We ran DFT-PBEsol on Ti5Fe4Au (P4/mmm) and found that its lowest Γ-point phonon frequency excluding acoustic modes (imaginary reported as negative) is 47.30 cm⁻¹.

When rutile-type PdF2 (P42/mnm) (started as Pnnm) is calculated with LDA (VWN) (remark: doubtful: it includes the strain energy of another functional's geometry), the E − E_rutile is -0.020 meV per atom.

When KBaAgHfS4 (P-42c) is calculated with DFT-HSE06, the threshold energy for strong absorption (10 per micrometer) is 3.955 eV, the optical reflectivity at a wavelength of 589 nm is 14.77 %, the n at 589 nm is 2.248, the imaginary part of the refractive index at 589 nm is 0.000, the n at 193 nm is 2.076 and the imaginary part of the refractive index at 193 nm is 1.289.

We ran DFT-HSE06 on MgCuGaTe3 (Cm) and found that its V/N is 29.7 Å³ per atom.

When Mn2IrRh2PtAl2 (P-4m2) (P-4m2 chemical order, 33% hetero-pairs) is calculated with HSEsol (remark: doubtful: it includes the strain energy of another functional's geometry), the energy per atom referenced to the P-4m2-ordered phase with 100% unlike pairs is 14.66 meV per atom.

When UWN4 (P4/mmm) is calculated with WC, the calculated electronic band gap is 0.00 eV.

When HfNb3Pt8 (Immm) is calculated with TM, the density of states within about 0.4 eV of the Fermi energy is 0.409 states/eV per atom.

We ran OFR2 on Ca3Ag2Ga (P4/mmm) (+2% biaxial strain in the (100) plane) and found that its calculated electronic band gap is 0.00 eV.

We ran HSEsol on C4H6N4O3Se2 (P-1) (cell parameters taken from C4H6N4O3S2) and found that its calculated electronic band gap is 4.04 eV.

When RuNiAg2Al6 (Amm2) is calculated with HISS, the calculated electronic band gap is 0.00 eV.

We ran DFT-r2SCAN on zinc-blende beryllium monosulfide (biaxial ε∥ = -2%, (001) plane) and found that its V/N is 14.1 Å³ per atom.

When CoNi2Ga (P4/mmm) (biaxial ε∥ = -1%, (001) plane) is calculated with TM, the calculated electronic band gap is 0.00 eV.

We ran r2SCAN+D3(BJ)+SOC on Ti15In6Bi2As (Fmmm) (remark: doubtful: it includes the strain energy of another functional's geometry) and found that its formation energy per atom is -0.28 eV atom⁻¹.

We ran DFT-PBEsol on Ca2Ru2O7 (Fd-3m) and found that its formation energy per atom is -1.85 eV atom⁻¹.

We ran PET-OMat-S (machine-learned potential) on CePd2Zn3 (P6/mmm) and found that its V/N is 17.9 Å³ per atom.

When La3Y2LuO9 (P3m1) (biaxial ε∥ = -2.25%, (10-10) plane) is calculated with SG4, the effective mass of electrons is 1.88 mₑ.